{"compound": "Y₂Ni₄PtGe₃", "space_group": "P4̄m2, No. 115", "method": "DFT (r2SCAN)", "enthalpy of formation [eV per atom]": -0.68}
{"compound": "MoRh₄", "space_group": "I4/m, No. 87", "method": "DFT (r2SCAN)", "bare intraband plasma frequency ħω_p [eV]": 5.43, "smallest principal value of unscreened ħω_p [eV]": 5.26, "lowest plasmon energy ħω_pl [eV]": 9.65, "−ε1/ε2 at 633 nm": 0.50, "solar energy absorption of an opaque layer [%]": 24, "VLT (10 nm film) [%]": 8}
{"compound": "Sr₂Pt₂In", "space_group": "Immm, No. 71", "method": "DFT (r2SCAN)", "5d orbital population per Pt atom (occupied states)": 9.3, "band center ε_5d − EF of occupied Pt states [eV]": -3.02, "5s orbital population per In atom (occupied states)": 1.5, "band center ε_5s − EF of occupied In states [eV]": -5.79, "5p orbital population per In atom (occupied states)": 2.5, "band center ε_5p − EF of occupied In states [eV]": -2.58}
{"compound": "Sn₂O(SO₄)", "space_group": "P4̄2₁c, No. 114", "method": "DFT (r2SCAN)", "energy above hull (E_hull) [meV/atom]": 164, "atomisation energy per atom [eV per atom]": 4.41, "crystallographic density Dx [g/cm3]": 4.29, "spin-orbit-corrected formation energy per atom [eV per atom]": -1.446, "lab value": "density = 4.35 g/cm³ (calculated from X-ray cell)"}
{"compound": "Zr₃FeZn₂", "space_group": "P4/mmm, No. 123", "method": "DFT (r2SCAN)", "net magnetization [μB per atom]": 0.00}
{"compound": "Zr₃Ni₃Ga₈", "space_group": "C2/m, No. 12", "method": "DFT (r2SCAN)", "Zr 4d partial density of states at the Fermi level per eV per Zr atom": 1.35, "Ni 3d partial density of states at the Fermi level per eV per Ni atom": 0.73, "Ga 4s partial density of states at the Fermi level per eV per Ga atom": 0.039, "Ga 4p partial density of states at the Fermi level per eV per Ga atom": 0.18}
{"compound": "Sc₄Co₃Ga", "space_group": "P4/mmm, No. 123", "method": "DFT (r2SCAN)", "G-modulus [GPa]": 64.8, "Young's modulus of elasticity [GPa]": 158, "transverse contraction ratio": 0.22, "crystallographic density Dx [g/cm3]": 5.39, "hydrostatic bulk modulus [GPa]": 94.9, "Ranganathan–Ostoja-Starzewski anisotropy index": 0.02}
{"compound": "1T-Sc₂CCl₂", "space_group": "P3̄m1, No. 164", "method": "r2SCAN+rVV10", "m* of holes parallel to the (001) plane [m_e]": 1.3, "m*h,∥c [m_e]": 45}
{"compound": "Ca2AgAu7", "space_group": "P-4m2", "method": "DFT (r2SCAN)", "bare intraband plasma frequency ħω_p [eV]": 4.87, "smallest principal value of unscreened ħω_p [eV]": 4.19, "lowest plasmon energy ħω_pl [eV]": 9.63, "−ε1/ε2 at 633 nm": 0.57, "solar energy absorption of an opaque layer [%]": 38, "VLT (10 nm film) [%]": 41}
{"compound": "LiY₃S₄", "space_group": "Pm3̄m, No. 221", "method": "DFT (r2SCAN)", "ε1 at 633 nm": -2.0, "Im(ε) at 633 nm": 1.9}
{"compound": "SrAu₄ZnIn", "space_group": "I4̄m2, No. 119", "method": "DFT (r2SCAN)", "C_abs/V of a small sphere in water (400–700 nm) [μm²/μm³]": 18, "C_abs/V of a small sphere in water (700–1350 nm) [μm²/μm³]": 4.3}
{"compound": "MgHg2CdSe4", "space_group": "I-42m", "method": "GW (G₀W₀@r2SCAN)", "theoretical electronic band gap [eV]": 1.31}
{"compound": "Ti8Al4C3O", "space_group": "P-3m1", "method": "DFT (r2SCAN)", "ε1 at 633 nm": 4.5, "Im(ε) at 633 nm": 18}
{"compound": "TaVW₄", "space_group": "P4/mmm, No. 123", "method": "DFT (r2SCAN)", "color coordinate L*": 78, "CIE 1976 a* coordinate": 1, "yellowness (b*)": 0.00, "C* (CIELAB color)": 1}
{"compound": "α-WO₃", "space_group": "P4/nmm, No. 129", "method": "DFT (r2SCAN)", "main component Vzz of the EFG tensor at W [×10²¹ V/m²]": 23.7, "W quadrupolar asymmetry parameter ηQ": 0.00}
{"compound": "Fe₅Pt₄Au", "space_group": "P4/mmm, No. 123", "method": "DFT (r2SCAN)", "interband imaginary permittivity ε″ at 0.5 eV": 30, "interband imaginary permittivity ε″ at 0.75 eV": 20, "interband imaginary permittivity ε″ at 1 eV": 18, "interband imaginary permittivity ε″ at 1.25 eV": 22, "interband imaginary permittivity ε″ at 1.5 eV": 22, "interband imaginary permittivity ε″ at 2 eV": 26}